Calculated properties

At the rev-vdW-DF2 level, an ordered monolayer of the carboxylic acid C3H6O2 (R-COOH → RCOO* + H*, R = ethyl, H* on a surface anion) on clean wurtzite ZnO(101̄0) slab (surface density 2.98 molecules per nm², 1 in each cell) (remark: this kind of calculation missed its lab check) shows a height of the monolayer's topmost atom above that of the uncoated surface, excluding hydrogen atoms of 3.6 angstrom.